Calculated properties

Calculations on CsCrP2S7 in C2 (temp. 600 K) with DFT (r2SCAN) yield a lattice thermal conductivity along the a axis within a single 100 nm grain of 0.90 W/(m K), a lattice contribution to the thermal conductivity along b within one grain of size 100 nm of 0.49 W/(m K) and a phonon thermal conductivity in the c direction inside one 100 nm grain of 0.16 W/(m K).